| Formula | Space group | Case | Theory | Result |
|---|---|---|---|---|
| orthorhombic Sr2TaNO3 | Immm | at 2 GPa | HSE06 | theoretical minimum direct band gap 1.770 eV; hole effective mass (harmonic mean over directions) 0.365 m0 |
| trigonal SnGe2O6 | P-31m | - | PBEsol | theoretical minimum direct band gap 1.462 eV |